Simulation summary

According to LAK on r²SCAN geometries, an In atom (bonded to 6 O; 3.89 Å from the defect) at an O vacancy holding one H (charge +1; as H on metal; the missing O was bonded to 1 In, 2 Ga and 1 Zn; nearest metals Ga at 1.8 Å, Zn at 2.2 Å, In at 2.4 Å, Ga at 3.1 Å and Zn at 3.5 Å) in amorphous indium gallium zinc oxide with an atomic ratio of In:Ga:Zn = 2:3:1 (remark: such values missed their lab check, which had only other elements; a learned potential made the glass; includes a lasting rearrangement of the glass) has a ¹¹⁵In nuclear quadrupole coupling constant (C_Q) of 208 MHz.
According to HSE06 on r²SCAN geometries, an In atom (bonded to 6 O; 3.72 Å from the defect) at an O vacancy holding one H (charge -1; as H on metal; the missing O was bonded to 2 In and 1 Ga; nearest metals Ga at 1.6 Å, In at 1.6 Å, In at 2.8 Å, Ga at 3.2 Å and Zn at 3.5 Å) in amorphous indium gallium zinc oxide with an atomic ratio of In:Ga:Zn = 2:1:2 (remark: such values missed their lab check, which had only other elements; a learned potential made the glass; it may ionize in a larger cell; metals trap two of the electrons, and in HSE06 such forms are almost never as stable as charge +1) has a ¹¹⁵In nuclear quadrupole coupling constant (C_Q) of 188 MHz.
According to r2SCAN meta-GGA, an In atom (bonded to 5 O and 1 H; to 6 O without the defect; 1.90 Å from the defect) at an O vacancy with one H 2.0 Å away (charge -1; as H on metal; the missing O was bonded to 3 In and 1 Zn; the metals nearest to the vacant site are Zn at 1.5 Å, In at 2.0 Å, In at 2.3 Å, In at 2.8 Å and In at 3.0 Å) in amorphous In-Zn-O with In:Zn = 1:1 (remark: such values missed their lab check, which had only other elements; a learned potential made the glass; it may ionize in a larger cell; metals trap two of the electrons, and in HSE06 such forms are almost never as stable as charge +1) has a ¹¹⁵In nuclear quadrupole coupling constant (C_Q) of -221 MHz and a η (EFG) of 0.50.
At the r2SCAN meta-GGA level, an In atom (bonded to 6 O; 3.91 Å from the defect) at an O vacancy (charge +2; the missing O was bonded to 1 In and 2 Ga; nearest metals Ga at 2.1 Å, Ga at 2.2 Å, In at 2.8 Å, In at 3.4 Å and In at 3.5 Å) in amorphous indium gallium zinc oxide with an atomic ratio of In:Ga:Zn = 3:1:1 (remark: such values missed their lab check, which had only other elements; a learned potential made the glass) shows a ¹¹⁵In nuclear quadrupole coupling constant (C_Q) of -188 MHz and a η (EFG) of 0.30.
According to LAK on r²SCAN geometries, an In atom (bonded to 6 O; 3.49 Å from the defect) at an O vacancy holding one H (charge -1; as H on metal; the missing O was bonded to 2 In, 1 Ga and 1 Zn; nearest metals In at 1.8 Å, Zn at 1.9 Å, Ga at 2.3 Å, In at 2.6 Å and Zn at 3.0 Å) in non-crystalline InGaZnO4 (remark: such values missed their lab check, which had only other elements; a learned potential made the glass; it may ionize in a larger cell; metals trap two of the electrons, and in HSE06 such forms are almost never as stable as charge +1) has a ¹¹⁵In nuclear quadrupole coupling constant (C_Q) of -233 MHz.
At the r2SCAN meta-GGA level, an In atom (with a share of the trapped electrons; neighbours O at 2.20, 2.28 and 2.45 Å; H at 2.43 Å; nearest metal Zn at 3.08 Å; 1.79 Å from the defect) at an O vacancy holding one H (charge -1; as H on metal; the missing O was bonded to 2 In, 1 Ga and 1 Zn; nearest metals In at 1.8 Å, In at 2.2 Å, Ga at 2.4 Å, Zn at 2.8 Å and Zn at 3.4 Å) in amorphous In-Ga-Zn oxide (In:Ga:Zn = 2:1:3) (remark: such values missed their lab check, which had only other elements; a learned potential made the glass; it may ionize in a larger cell; metals trap two of the electrons, and in HSE06 such forms are almost never as stable as charge +1; includes a lasting rearrangement of the glass) shows a ¹¹⁵In nuclear quadrupole coupling constant (C_Q) of -288 MHz and a η (EFG) of 0.73.
According to r2SCAN meta-GGA, an In atom (bonded to 5 O; 2.54 Å from the defect) at interstitial H (charge -1; as a hydroxyl; nearest metals Ga at 2.5 Å, In at 2.5 Å, In at 2.7 Å, In at 2.7 Å and In at 2.8 Å) in amorphous In-Ga oxide (In:Ga = 1:1) (remark: such values missed their lab check, which had only other elements; a learned potential made the glass; it may ionize in a larger cell; metals trap two of the electrons, and in HSE06 such forms are almost never as stable as charge +1; includes a lasting rearrangement of the glass) has a ¹¹⁵In nuclear quadrupole coupling constant (C_Q) of 201 MHz and a η (EFG) of 0.46.
According to HSE06 on r²SCAN geometries, an In atom (bonded to 6 O; 3.48 Å from the defect) at an O vacancy holding one H (charge +1; as H on metal; the missing O was bonded to 1 In, 1 Ga and 1 Zn; nearest metals Ga at 1.7 Å, Zn at 1.8 Å, In at 2.3 Å, Zn at 3.4 Å and In at 3.5 Å) in amorphous In-Ga-Zn oxide (In:Ga:Zn = 5:1:3) (remark: such values missed their lab check, which had only other elements; a learned potential made the glass) has a ¹¹⁵In nuclear quadrupole coupling constant (C_Q) of 118 MHz.